With DFT (LDA), we obtain for the (001) face of NaCdAs (sodium cadmium arsenide) (#62) (16.0 Å film) (remark: doubtful: it includes the strain energy of another functional's geometry) an E_surf of 0.64 J/m2.
Calculations on an Y-for-Ca substitution in CaCuF5 (calcium copper fluoride) (#15) (1 in 4) with r²SCAN+D3(BJ)-ATM (remark: not the ground state) yield a total spin magnetic moment of the cell of 7 Bohr magnetons and a largest local magnetic moment (spin contribution) of 1.186 Bohr magnetons.
With DFT-r2SCAN, we obtain for a Zn-for-Au substitution in Nb-Au compound NbAu2 (#191) (1 in 18) a lattice constant a of 4.648 Å, a c of 2.742 Å, an average distance from the impurity site to the 11 nearest atoms of 2.849 Å and a relative change in volume per atom of -0.631 %.
Calculations on a neutral Rh-on-Al antisite in Hf3RhCu2Al3 (P31m) (54-atom cell, from the pure elements) with MACE-MPA-0 (machine-learned potential) yield a defect formation enthalpy ΔH_f of 0.22 eV.
Calculations on Zr2TiSe3Te3 (Cm) with DFT (LDA) yield a density of states N(E) averaged over approximately E_F ± 0.4 eV of 0.371 states/eV per atom.
With HISS, we obtain for the (11-20) face of Co-Ni-Cu compound CoNiCu2 (#160) (6.2 Å film) (remark: doubtful: it includes the strain energy of another functional's geometry) an E_surf of 1.44 J/m2.
With DFT-HSE06, we obtain for the (010) face of Cu2O3 (copper sesquioxide) (#43) (8.9 Å film) a calculated lowest direct bandgap of 1.573 eV.
Calculations on a Mg-for-Sn substitution in D019 Fe3Sn (#194) (1 in 6) with r²SCAN+rVV10 (remark: doubtful) yield a total spin magnetic moment of the cell of 47.14 Bohr magnetons.
With DFT (LDA), we obtain for a Te-for-As substitution (site 7 of 7) in In5Ga2As7 (indium gallium arsenide) (#1) (1 in 14) a calculated HOMO-LUMO energy gap ΔE_HL of 0.000 eV.
With r²SCAN+D3(BJ), we obtain for Bi substituting for Mo in WMoS2Te2 (P21/m) (1 in 4) a density of states N(E) averaged over approximately E_F ± 0.4 eV of 0.339 states/eV per atom.
Calculations on a (10-10) film of Mn2Ge (about 14 Å thick, with Fe for the outermost Mn) with BEEF-vdW yield a density of states N(E) averaged over approximately E_F ± 0.2 eV of 0.977 states/eV per atom, a spin polarisation in the vicinity of the Fermi level of -24.08 % and a largest local magnetic moment (spin contribution) of 2.596 Bohr magnetons.
With DFT-HSE06, we obtain for Mg2SnGe3O6 (Cm) a calculated band gap of 2.61 eV.
Calculations on alpha-plumbic oxide with DFT-HSE06 yield a calculated max. energy gap near E_F of 0.203 eV and a calculated HOMO-LUMO energy gap ΔE_HL of 0.203 eV. Measurements on PbO2 (β, P42/mnm) find an optical gap of 1.7 eV.
With DFT-r2SCAN, we obtain for a Sn-for-Zn substitution (8-fold site) in Au-Ag-Zn compound Au5AgZn4 (#123) (1 in 16) (remark: doubtful) a substitution energy of 1.15 eV.
Calculations on a neutral Se vacancy in Sc3SeS2 (Immm) (30-atom cell) with DFT-PBEsol yield a density of states N(E) averaged over approximately E_F ± 0.4 eV of 0.553 states/eV per atom.
Calculations on the (101) face of Zr2Ni2Sb (zirconium nickel antimonide) (#127) (9.6 Å film) with AM05 (remark: doubtful: it includes the strain energy of another functional's geometry) yield an E_surf of 1.96 J/m2.